Calculated properties

compound	symmetry	system	functional	remark	result
H2O adsorbed on bare RuO2(110)	-	coverage 0.85 per nm², intact	rev-vdW-DF2	the same calculation in r2SCAN+rVV10 missed its lab check	adsorption energy E_ads (negative = exothermic) -1.31 eV
the reaction SiH3CH3* → CH3* + SiH3* on Ni-terminated δ-Ni2Si(100) (axes b < a < c)	-	-	r2SCAN+rVV10//rev-vdW-DF2	not checked against measurements	reaction energy E_rxn, non-interacting separate adsorbates -0.16 eV
TiN	#225	copper diffusing by the vacancy mechanism, on the N sublattice, in a pair with one N vacancy	DFT-r2SCAN	-	net Bader charge of the Cu atom in the transition state -0.82 e; transition-state copper magnetic moment 0.0 Bohr magnetons; V_rel (saddle point) 14.7 Å³; minimum Cu-N distance at the transition state 1.89 angstrom; minimum Cu-Ti distance at the transition state 2.28 angstrom
AuYGe	#186	r2SCAN-optimized geometry	LAK	-	product of bulk resistivity and electron mean free path for current along a, with constant mean free path 117 ×10⁻¹⁶ Ω m²; ρ₀λ product along c (constant mean free path approximation) 330 ×10⁻¹⁶ Ω m²; product of bulk resistivity and electron mean free path ρ0λ (constant λ, conductivity averaged over directions) 149 ×10⁻¹⁶ Ω m²
ZnGaInO4	#10	Si_Ga-Va_Ga complex, Ga and Zn ordered in rows, charge -2, C1 symmetry, local vibrational mode: the 3rd highest of 4, mostly of atoms other than the defect's Si	DFT-r2SCAN	its lab check passed, but had no case like this	harmonic vibrational frequency 815 cm^-1; harmonic wavenumber for ²⁸Si → ³⁰Si isotopic substitution at the Si atom of the defect 813 cm^-1
a-In-Ga-O (cation ratio In:Ga = 2:1)	-	O atom (bonded to 2 In and 1 Ga; to 3 In and 1 Ga without the defect; 3.95 Å from the defect) at an O vacancy holding one H (charge -1; as H on metal; the missing O was bonded to 2 In and 1 Ga; nearest metals In at 1.4 Å, In at 1.9 Å, Ga at 2.2 Å, In at 3.4 Å and In at 3.4 Å)	LAK on r2SCAN geometries	such values missed their lab check; a learned potential made the glass; metals trap two of the electrons, and in HSE06 such forms are almost never as stable as charge +1; the sign means little, as η is near 1	¹⁷O QCC (C_Q) -2.37 MHz
HCHO* → CH2* + O* on Mo(110)	-	-	r2SCAN+rVV10//rev-vdW-DF2	the same calculation in rev-vdW-DF2 missed its lab check	forward activation barrier from the adsorbed reactant 0.47 eV; transition-state energy referenced to the vapour-phase reactant -2.21 eV
Ru_Ta in a-TaB2	-	sample mean, one value per site	DFT-r2SCAN	not checked against measurements; a learned potential made the glass	formation energy of the substitutional atom, bulk Ru and Ta references 1.33 eV
wurtzite GaN	-	Fe_i defect, charge +3, spin 5/2, about C3v symmetry, nucleus: Fe with 3 N at 1.94 Å and 6 Ga at 2.43 to 2.54 Å, part of the defect and with the most spin	DD-PBE0 on HSE06 geometries	-	spin density integrated over the atom's Voronoi cell 3.750 electrons
reaction Ru(EtCp)(dmpd)(g) + 38 O3(g) → Ru(s) + 14 CO2(g) + 38 O2(g) + 10 H2O(g)	-	dmpd: 2,4-dimethylpentadienyl	RPBE//rev-vdW-DF2	this method missed its lab check, putting depositions too far uphill	ΔEel for the reaction -133.83 eV; ΔG_rxn (200 °C, each gas at 1 bar) -149.18 eV; ΔG_rxn (300 °C, each gas at 1 bar) -152.51 eV; ΔG_rxn (400 °C, each gas at 1 bar) -155.76 eV
an isolated pair of neutral Mg and Cl atoms	-	lowest electronic state found, relative to the separate atoms	scalar-relativistic ωB97M-V	not checked against measurements	E_int at R = 0.4 Å 996.9 eV; E_int at R = 0.45 Å 755.2 eV; E_int at R = 0.5 Å 558.8 eV; E_int at R = 0.6 Å 315.3 eV; E_int at R = 0.7 Å 189.7 eV; E_int at R = 0.8 Å 121.3 eV
SiF2N(CH3)2/TaSi2(10-12) (Si-terminated)	-	-	RPBE//rev-vdW-DF2	the same calculation in rev-vdW-DF2 missed its lab check	formation energy relative to CH4(g), NH3(g), SiH4(g), HF(g) and H2(g) -0.92 eV